Simulation summary

KNd$_2$NiO$_5$ [Immm] | r²SCAN+U (remark: 4f moments left out) | magnetic moment: 0.11 μB per atom
VSi$_2$O$_2$N$_2$ [P$\bar{3}$m1] | r²SCAN+rVV10 | magnetic moment: 0.00 μB per atom
La$_4$Cu$_2$S$_3$ [P$\bar{3}$m1] | r2SCAN meta-GGA | magnetic moment: 0.00 μB per atom
aluminum oxyfluoride [Pmmn] | rev-vdW-DF2 | magnetic moment: 0.00 μB per atom
Li$_2$HgCr$_2$O$_8$ [C2/m] | r2SCAN meta-GGA | magnetic moment: 0.00 μB per atom
YNO4 [I41/amd] | r2SCAN meta-GGA | magnetic moment: 0.00 μB per atom
Na$_3$Mo$_4$O$_{13}$ [Fmm2] | r2SCAN meta-GGA | magnetic moment: 0.00 μB per atom
U2Pt [Pnma] | r2SCAN meta-GGA | magnetic moment: 0.00 μB per atom
CaAuP [P$\bar{6}$m2] | r2SCAN meta-GGA | magnetic moment: 0.00 μB per atom
Ni$_{11}$Ge$_2$Te$_4$ [P4mm] | r²SCAN+rVV10 (remark: the magnetic order is undecided) | magnetic moment: 0.02 μB per atom
Hg2ThOF6 [Fd-3m] | r2SCAN meta-GGA | magnetic moment: 0.00 μB per atom
Y2Te3 [C2/m] | r²SCAN+rVV10 | magnetic moment: 0.00 μB per atom
K$_2$As [P4$_2$/mnm] | HSE06 hybrid DFT | magnetic moment: 0.00 μB per atom
LuBiO2Se [P21/m] | HSE06+D3 | magnetic moment: 0.00 μB per atom
SrEuZr$_2$O$_6$ [Imm2] | r2SCAN meta-GGA | magnetic moment: 0.70 μB per atom
silver indium telluride [I$\bar{4}$2d] | DFT (PBEsol) | magnetic moment: 0.00 μB per atom
Ca$_2$ScCAs [P4/mmm] | r2SCAN meta-GGA | magnetic moment: 0.00 μB per atom
Mn$_2$RhPd [Fm$\bar{3}$m] | DFT (PBE) | magnetic moment: 0.00 μB per atom
Hg$_7$O$_6$F$_2$ [P$\bar{1}$] | r²SCAN+D4 | magnetic moment: 0.00 μB per atom
Sr2MnTcO6 [I4/m] | r2SCAN meta-GGA | magnetic moment: 0.01 μB per atom
Hf$_5$CoIn$_3$ [I4mm] | r2SCAN meta-GGA | magnetic moment: 0.11 μB per atom
CeRhTl$_5$ [P4/mmm] | r2SCAN meta-GGA (remark: the magnetic order is undecided) | magnetic moment: 0.16 μB per atom
Sr$_3$Cu$_2$Zn$_2$P$_4$ [P$\bar{3}$m1] | r²SCAN+rVV10 | magnetic moment: 0.00 μB per atom
SrCa$_2$Ge$_2$O$_7$ [I4/mmm] | r²SCANh | magnetic moment: 0.00 μB per atom
Ta$_2$O$_3$ [R$\bar{3}$] | r2SCAN meta-GGA | magnetic moment: 0.00 μB per atom
Cs$_3$PtI [P$\bar{6}$m2] | r²SCAN+rVV10 | magnetic moment: 0.00 μB per atom
KNbMoO$_6$ [Cm] | r2SCAN meta-GGA | magnetic moment: 0.00 μB per atom
TiSnO3 [C2/m] | DFT (PBE) | magnetic moment: 0.00 μB per atom
K$_2$SrTiO$_4$ [I$\bar{4}$] | r²SCANh | magnetic moment: 0.00 μB per atom
rhombohedral titanium trifluoride | r2SCAN meta-GGA | magnetic moment: 0.25 μB per atom
Ag$_5$Pb$_2$O$_6$ [C2] | r2SCAN meta-GGA | magnetic moment: 0.00 μB per atom
BiPdO$_2$Br [Cmcm] | r²SCANh | magnetic moment: 0.00 μB per atom